GGA-PBEsol run on TiSiO₄, thin (010)-oriented layer, about 9 Å thick (on the ordered crystal's own axes), with S for the outermost O finished: E_vac − E_VBM = 6.5 eV